First-principles data

trigonal Te (space group P3_121, trigonal), (0001) slab, t_film = 18.0 Å
functional: GGA-PBEsol
E_vac − EF: 5.10 eV
expt.: Te (P3121): work function = 4.7 eV (contact potential)

hcp Pd (space group P63/mmc), (10-10) surface, 11.8 Å film
functional: GGA-PBEsol
E_vac − EF: 5.33 eV
expt.: Pd (Fm-3m): work function = 5 eV (photoelectric)

Li3Al2 (space group R-3m), (0001) surface, 9.4 Å film
functional: PBE+D3(BJ)
E_vac − EF: 4.17 eV

NiFe (space group P-6m2, hexagonal), (11-20) slab, t_film = 8.6 Å
functional: GGA-PBEsol
E_vac − EF: 4.41 eV

RuPb2 (space group P4_2/mnm, tetragonal), (100) slab, t_film = 13.5 Å
functional: PW91
E_vac − EF: 3.92 eV

TiBrCl (space group P4/nmm, tetragonal), (100) slab, t_film = 8.8 Å
functional: LDA
E_vac − EF: 4.52 eV

NiAuSn8 (space group C222, orthorhombic), (010) slab, t_film = 22.8 Å
functional: GGA-PBEsol
E_vac − EF: 3.97 eV

Fe2Mn (space group I4/mmm, tetragonal), (001) slab, t_film = 10.6 Å
functional: r²SCAN
remark: doubtful
E_vac − EF: 4.89 eV

ScSbSe2Te (space group R3m), sheet, 3 layers
functional: PBE+D3(BJ)
remark: doubtful
E_vac − EF: 6.07 eV

GeSiCSn (space group P3m1), (11-20) surface, 5.6 Å film
functional: LDA
E_vac − EF: 5.12 eV

Hf (space group Fm-3m, cubic), (110) slab, t_film = 18.7 Å
functional: optB86b-vdW
E_vac − EF: 3.52 eV
expt.: Hf (P63/mmc): work function = 3.9 eV (commercially pure, 0.2-3% Zr)

antifluorite Ir2P, (111) slab, t_film = 12.9 Å
functional: r²SCAN
E_vac − EF: 5.00 eV

BC31, sheet
functional: GGA-PBEsol
E_vac − EF: 5.03 eV

PaSb2 (space group P4/nmm, tetragonal), (100) slab, t_film = 10.7 Å
functional: r²SCAN
E_vac − EF: 4.23 eV

ZrTiSi4 (space group F222), (110) surface, 4.3 Å film
functional: GGA-PBEsol
remark: doubtful: the cells may differ in a second way, such as a distortion that only some of them made, so their differences needn't come from the stated change
E_vac − EF: 3.72 eV

MnAuZn2 (space group P4/mmm, tetragonal), (110) slab, t_film = 7.8 Å
functional: LDA
E_vac − EF: 4.60 eV

AuCd, (11-20) film, about 8 Å thick, with In for the outermost Cd
functional: PBE+D4
E_vac − EF: 4.24 eV

VSSe (space group P3m1), sheet, 2 layers
functional: LDA
remark: doubtful
E_vac − EF: 5.08 eV

ordered W0.5Mo0.5O2 (space group Cmmm, orthorhombic), (010) slab, t_film = 14.0 Å
functional: GGA-PBEsol
E_vac − EF: 5.32 eV

gamma-Ni, (111) slab, t_film = 4.0 Å
functional: PW91
E_vac − EF: 5.10 eV
expt.: work function = 5.22 eV (fcc, single crystal, (111) face, thermionic emission)

MnFe2Co2 (space group C2/m, monoclinic), (001) slab, t_film = 4.4 Å
functional: GGA-PBEsol
E_vac − EF: 4.38 eV

NiCuAl2 (space group P4/mmm), (110) surface, 6.2 Å film
functional: GGA-PBE
E_vac − EF: 4.64 eV

Co3Ni2Si10 (space group C2/m, monoclinic), (001) slab, t_film = 8.0 Å
functional: GGA-PBEsol
E_vac − EF: 5.11 eV

Si2CGe (space group R3m), (11-20) surface, 5.0 Å film
functional: GGA-PBEsol
E_vac − EF: 4.88 eV

HfPdBi (space group I4mm), (110) surface, 7.2 Å film
functional: GGA-PBE
E_vac − EF: 3.90 eV

Ge2BiSbTe5 (space group Cm, monoclinic), (010) slab, t_film = 9.1 Å
functional: LAK
E_vac − EF: 4.51 eV

HfTiN (space group Cmmm, orthorhombic), (010) slab, t_film = 14.9 Å
functional: GGA-PBEsol
E_vac − EF: 3.61 eV

NiCu4 (space group C2/m), (001) surface, 10.9 Å film
functional: GGA-PBE
E_vac − EF: 4.46 eV

C, sheet
functional: GGA-PBE
remark: doubtful
E_vac − EF: 4.24 eV

VOTe (space group Cmmm, orthorhombic), (100) slab, t_film = 6.4 Å
functional: GGA-PBE
E_vac − EF: 5.07 eV

Ge3C (space group R3m, rhombohedral), (11-20) slab, t_film = 5.4 Å
functional: LDA
E_vac − EF: 4.88 eV

Ni2CuSn (space group Ama2), (010) surface, 9.2 Å film
functional: GGA-PBEsol
E_vac − EF: 4.61 eV